crystal & space group & system & functional & remark & result \\
\hline
C1 Ga1 Nb1 Ta1 & No. 6 & 1/1 superlattice & LAK & - & N(E) within ~0.4 eV of E$_{F}$ 0.310 states/eV per atom \\
Bi1 Ca1 Pt2 Sb1 & No. 11 & - & PET-MAD-S 1.6 (machine-learned potential) & - & isotropic shear modulus μ (Hill approximation) 14.01 GPa; VRH-averaged elastic modulus E 39.76 GPa; maximum zone-centre vibrational frequency of the computational cell 196.4 cm-1; VRH Poisson's ratio 0.419; polycrystalline longitudinal sound velocity 3.075 km s⁻¹; polycrystalline shear wave velocity 1.148 km s⁻¹ \\
La2 P1 Se2 Te1 Y2 & No. 10 & 2/2 superlattice & MACE-MPA-0 (machine-learned potential) & - & E$_{form}$ -1.74 eV atom⁻¹ \\
S4 V1 Zn2 & No. 82 & - & optPBE-vdW & doubtful: it includes the strain energy of another functional's geometry & E$_{form}$ -0.81 eV atom⁻¹ \\
InGaNAs & P3m1 & - & r2SCAN & - & volume per atom 19.0 Å³/atom \\
Au4 Bi1 In4 Sb1 & No. 164 & 1/1 superlattice & PBEsol & - & volume per atom 23.9 Å³/atom \\
Cd1 Hf1 Pd2 & No. 225 & - & vdW-DF2 & doubtful: it includes the strain energy of another functional's geometry & E$_{form}$ -0.47 eV atom⁻¹ \\
Cu2 P2 Si1 Sn1 Zr2 & No. 115 & - & MS1 & - & N(E) within ~0.4 eV of E$_{F}$ 0.178 states/eV per atom \\